[r2SCAN+rVV10//rev-vdW-DF2] reaction Ni(iPr-dad)2(g) → Ni(s) + 2 CH3CHCH2(g) + 2 CH3CN(g) + 2 C2H4(g) + 2 HCN(g) + 2 H2(g), iPr-dad: 1,4-diisopropyl-1,4-diazabutadiene (remark: this method missed its lab check, putting depositions too far uphill): electronic contribution to the reaction energy = 8.52 eV, ΔG at 200 °C with each gas at 1 bar = 0.33 eV, ΔG at 300 °C with each gas at 1 bar = -1.15 eV, ΔG at 400 °C with each gas at 1 bar = -2.63 eV